formula	symmetry	functional	result
AlIrSr	P4/nmm	r2SCAN	bulk modulus 56 GPa
ZnAuRhTa	P4mm	r2SCAN	field gradient Vzz (Zn) 0.80 ×10²¹ V/m²; field gradient's asymmetry (Zn) 0.00; quadrupole coupling size (Zn) 2.36 MHz; highest NQR line (Zn) 0.708 MHz